Simulation summary

According to DFT-HSE06, Cl on C's site next to interstitial F in 4H-SiC [P63mc] (4H polytype, charge -1, spin 1/2, on the hexagonal site of C, about C1 symmetry, nucleus: Si with 4 C at 1.85 to 1.88 Å, 2.65 Å from the atom with the most spin) (remark: the isotropic part lacks core polarization) has a ²⁹Si isotropic hyperfine coupling constant of -43.7 MHz and a ²⁹Si anisotropic hyperfine parameter b (with A∥ = a + 2b) of -1.29 MHz.